DFT results

DD-r2SCAN run on monoclinic HfO2, Ba_Hf–F_O pair, minimum-energy configuration at every charge state (remark: not checked against measurements) finished: relaxation volume (charge -1, Fermi level at the valence band top) = 18.0 Å³, relaxation volume (charge -1, Fermi level at the conduction band bottom) = 16.8 Å³, slope of the formation energy with tensile biaxial strain in the (001) plane (charge -1, Fermi level at the valence band top) = -376 meV/%, slope of the formation energy with tensile strain under uniaxial stress along [100] (charge -1, Fermi level at the valence band top) = -160 meV/%
GGA-PBEsol run on zinc-blende GaAs (space group F-43m), Fe_Ga–Vac_Ga pair, in the lowest-energy configuration along its migration path (remark: the same calculation in r2SCAN missed its lab check) finished: relaxation volume (charge -3, Fermi level at the valence band top) = -21.2 Å³, relaxation volume (charge -3, Fermi level at the conduction band bottom) = -72.6 Å³
DD-r2SCAN run on c-Si, Bi_Si–Ga_Si pair, minimum-energy configuration at every charge state finished: relaxation volume (charge 0) = 17.7 Å³, slope of the formation energy with tensile biaxial strain in the (001) plane (charge 0) = -138 meV/%, slope of the formation energy with tensile strain under uniaxial stress along [110] (charge 0, minimum over orientations) = -66 meV/%, slope of the formation energy with tensile strain under uniaxial stress along [110] (charge 0, maximum over orientations) = -63 meV/%
HSE run on wurtzite GaN, Ca_Ga–F_N pair, minimum-energy configuration at every charge state (remark: not checked against measurements) finished: relaxation volume (charge +1, Fermi level at the valence band top) = 13.9 Å³, relaxation volume (charge +1, Fermi level at the conduction band bottom) = 20.0 Å³, slope of the formation energy with tensile biaxial strain in the (001) plane (charge +1, Fermi level at the valence band top) = -329 meV/%, slope of the formation energy with tensile strain under uniaxial stress along [100] (charge +1, Fermi level at the valence band top, minimum over orientations) = -114 meV/%, slope of the formation energy with tensile strain under uniaxial stress along [100] (charge +1, Fermi level at the valence band top, maximum over orientations) = -106 meV/%
r²SCAN run on W (space group Pm-3n), I migration by the interstitial mechanism, at the highest saddle for diffusion in three dimensions, I next to 10 W, host W displaced off the lattice sites (remark: rough, from a coarse k-mesh) finished: relaxation volume = 29.6 Å³
DD-r2SCAN run on sapphire (Al2O3), point defect C_i, minimum-energy configuration at every charge state (remark: not checked against measurements) finished: relaxation volume (charge 0) = 11.5 Å³, slope of the formation energy with tensile biaxial strain in the (001) plane (charge 0) = -370 meV/%, slope of the formation energy with tensile strain under uniaxial stress along [100] (charge 0, minimum over orientations) = -175 meV/%, slope of the formation energy with tensile strain under uniaxial stress along [100] (charge 0, maximum over orientations) = -57 meV/%
r²SCAN run on cubic C (space group Fd-3m), O_C–Vac_C pair, minimum-energy configuration at every charge state (remark: the spin is unsure) finished: relaxation volume (charge -1, Fermi level at the valence band top) = 2.3 Å³, relaxation volume (charge -1, Fermi level at the conduction band bottom) = 1.5 Å³, slope of the formation energy with tensile biaxial strain in the (001) plane (charge -1, Fermi level at the valence band top, minimum over orientations) = -161 meV/%, slope of the formation energy with tensile biaxial strain in the (001) plane (charge -1, Fermi level at the valence band top, maximum over orientations) = -26 meV/%, slope of the formation energy with tensile strain under uniaxial stress along [110] (charge -1, Fermi level at the valence band top, minimum over orientations) = -130 meV/%, slope of the formation energy with tensile strain under uniaxial stress along [110] (charge -1, Fermi level at the valence band top, maximum over orientations) = 69 meV/%
r²SCAN run on fcc Ag, Al_Ag–Vac_Ag pair, in the lowest-energy configuration along its migration path (remark: a rival form or path lies close; the same calculation in PBEsol missed its lab check) finished: relaxation volume = -8.1 Å³
r²SCAN run on quartz (SiO2) (space group P3_221), C_O–Li_i pair, minimum-energy configuration at every charge state (remark: not checked against measurements) finished: relaxation volume (charge 0) = 12.5 Å³
DD-r2SCAN run on beta-Si3N4 (space group P63/m), Mg on Si's site next to interstitial H, in its lowest form at each charge (remark: not checked against measurements) finished: relaxation volume (charge -1, Fermi level at the valence band top) = 10.6 Å³, relaxation volume (charge -1, Fermi level at the conduction band bottom) = 8.4 Å³, slope of the formation energy with tensile biaxial strain in the (001) plane (charge -1, Fermi level at the valence band top) = -235 meV/%, slope of the formation energy with tensile strain under uniaxial stress along [100] (charge -1, Fermi level at the valence band top, minimum over orientations) = -101 meV/%, slope of the formation energy with tensile strain under uniaxial stress along [100] (charge -1, Fermi level at the valence band top, maximum over orientations) = -18 meV/%
r²SCAN run on cubic RhAl (space group Pm-3m), point defect He_i, He at its preferred site, with 1 Al and 1 Rh in its coordination shell (remark: rough, from a coarse k-mesh) finished: relaxation volume = 9.9 Å³
r²SCAN run on orthorhombic RhSi (space group Pnma), point defect Ar_i, another low-energy configuration, substitutional Ar on the Si sublattice with the ejected Si left off-lattice, Ar with 6 Rh and 1 Si neighbors and 0.51 Å from the closest Si site of the perfect crystal (remark: rough, from a coarse k-mesh) finished: relaxation volume = 25.4 Å³